{"compound": "C₂GaTa₃", "space_group": "P6₃/mmc", "method": "r2SCAN", "ρ_calc [g cm⁻³]": 13.45, "formation energy with respect to competing phases [meV/atom]": -7, "E_coh [eV per atom]": 7.59, "DOS(EF) [per eV per atom]": 0.08}
{"compound": "Ga₂O₅Ta", "space_group": "P3̄m1", "method": "r2SCAN", "ρ_calc [g cm⁻³]": 7.20, "formation energy with respect to competing phases [meV/atom]": 342, "E_coh [eV per atom]": 5.60, "DOS(EF) [per eV per atom]": 0.25}
{"compound": "GeMn", "space_group": "P4/mmm", "method": "r2SCAN", "ρ_calc [g cm⁻³]": 6.95, "E_coh [eV per atom]": 3.58, "DOS(EF) [per eV per atom]": 0.555}
{"compound": "BaSe₅Ti₂", "space_group": "P2₁/m", "method": "r2SCAN", "ρ_calc [g cm⁻³]": 5.10, "formation energy with respect to competing phases [meV/atom]": 75, "E_coh [eV per atom]": 4.52, "DOS(EF) [per eV per atom]": 0.23}
{"compound": "NTi₉", "space_group": "C2/m", "method": "r2SCAN", "ρ_calc [g cm⁻³]": 4.62, "formation energy with respect to competing phases [meV/atom]": 36, "E_coh [eV per atom]": 5.10, "DOS(EF) [per eV per atom]": 0.79}
{"compound": "BaLaO₅Sb", "space_group": "Pnma", "method": "r2SCAN", "ρ_calc [g cm⁻³]": 6.46, "formation energy with respect to competing phases [meV/atom]": 26, "E_coh [eV per atom]": 5.58}
{"compound": "CoCrFeMnN₄", "space_group": "Pc", "method": "r2SCAN", "ρ_calc [g cm⁻³]": 5.32, "formation energy with respect to competing phases [meV/atom]": 124, "E_coh [eV per atom]": 4.71, "DOS(EF) [per eV per atom]": 0.31}
{"compound": "Tl3PbNi4O14", "space_group": "R-3m", "method": "r2SCAN", "ρ_calc [g cm⁻³]": 8.78, "formation energy with respect to competing phases [meV/atom]": 94, "E_coh [eV per atom]": 3.87}